## silicon (Si) (Fd-3m), B on Si's site at the 30° Shockley partial, Burgers vector 1/6⟨112⟩, line along ⟨110⟩, glide plane (111), core structure: glide set, with its core atoms paired along the line, one defect per 15.4 Å of line
HSE06 on r2SCAN geometries results
remark: not checked against measurements
most stable charge state (at the core, Fermi level at mid-gap): -1 e
most stable charge state (in the bulk, Fermi level at mid-gap): -1 e